When tetragonal CaTi2Pt2 [I4/mmm] is calculated with r2SCAN meta-GGA, the interband contribution to ε_2 at 0.5 eV is 54, the interband contribution to ε_2 at 0.75 eV is 45, the interband contribution to ε_2 at 1 eV is 24, the interband contribution to ε_2 at 1.25 eV is 22, the interband contribution to ε_2 at 1.5 eV is 14 and the interband contribution to ε_2 at 2 eV is 15. We ran r2SCAN meta-GGA on monoclinic La8RuAg2 [C2/m] and found that its interband contribution to ε_2 at 0.5 eV is 99, its interband contribution to ε_2 at 0.75 eV is 62, its interband contribution to ε_2 at 1 eV is 48, its interband contribution to ε_2 at 1.25 eV is 37, its interband contribution to ε_2 at 1.5 eV is 28 and its interband contribution to ε_2 at 2 eV is 20. When Ru2CrAl [P4/mmm] is calculated with r2SCAN meta-GGA, the interband contribution to ε_2 at 3 eV is 27 and the interband contribution to ε_2 at 5 eV is 8.3. When orthorhombic Hf2TaVGe2 [Immm] is calculated with r2SCAN meta-GGA, the interband contribution to ε_2 at 0.5 eV is 39, the interband contribution to ε_2 at 0.75 eV is 34, the interband contribution to ε_2 at 1 eV is 31, the interband contribution to ε_2 at 1.25 eV is 29, the interband contribution to ε_2 at 1.5 eV is 25 and the interband contribution to ε_2 at 2 eV is 23. We ran r2SCAN meta-GGA on monoclinic NiAuSn4 [P2_1/c] and found that its interband contribution to ε_2 at 3 eV is 14 and its interband contribution to ε_2 at 5 eV is 4.9. When L21 NdAg2In is calculated with r2SCAN meta-GGA, the interband contribution to ε_2 at 3 eV is 13 and the interband contribution to ε_2 at 5 eV is 7.6. When hexagonal ZrAgIn [P-6m2] is calculated with r2SCAN meta-GGA, the interband contribution to ε_2 at 0.5 eV is 38, the interband contribution to ε_2 at 0.75 eV is 57, the interband contribution to ε_2 at 1 eV is 37, the interband contribution to ε_2 at 1.25 eV is 25, the interband contribution to ε_2 at 1.5 eV is 23 and the interband contribution to ε_2 at 2 eV is 18. When monoclinic La3RhAl [C2/m] is calculated with r2SCAN meta-GGA, the interband contribution to ε_2 at 0.5 eV is 78, the interband contribution to ε_2 at 0.75 eV is 51, the interband contribution to ε_2 at 1 eV is 34, the interband contribution to ε_2 at 1.25 eV is 29, the interband contribution to ε_2 at 1.5 eV is 29 and the interband contribution to ε_2 at 2 eV is 21.